Calculated properties

HF₂⁻-mediated Si–O bond scission in the SiO₂ model cluster Si(OH)₃-OSi(OH)₃ in water, associative pathway, 2 additional explicit waters, etchant concentration 1 mol/L
functional: ωB97M-V/SMD//B3LYP-D4
remark: this method missed its lab check
electronic energy of the pre-reaction complex with respect to the separated reactants: -78.9 kJ/mol
relative electronic energy of TS1 (Si–F bond forming, separated reactants = 0): -41.4 kJ/mol
electronic energy of the adduct intermediate relative to the separated reactants: -57.7 kJ/mol
electronic energy of the second transition state (Si–O bond breaking with hydrogen transfer) with respect to the isolated reactants: -45.2 kJ/mol
E_elec(PC) rel. to isolated reactants: -79.5 kJ/mol

hydrolytic cleavage of the tungsten–oxygen bond of the WO₃ model compound WO₂(OH)-OWO₂OH by H₃O⁺ in aqueous acid, hydrolysis in 1 M etchant with 3 extra explicit solvent waters
functional: ωB97M-V/SMD//B3LYP-D4
remark: this method missed its lab check; probably too high, as the hydronium must stay beside the bond; includes the metal's uptake of water; the metal may hold too few waters; forms with a further bridge, which can be much lower, were left out
electronic energy of the pre-reaction complex with respect to the separated reactants: -82.2 kJ/mol
transition-state electronic energy for W–O bond cleavage relative to separated reactants: -37.4 kJ/mol
E_elec(PC) rel. to isolated reactants: -27.4 kJ/mol